| compound | symmetry | method | bulk modulus B_0 [GPa] |
|---|---|---|---|
| Cd4SeS2Te | Pm, no. 6 | PBEsol | 53 |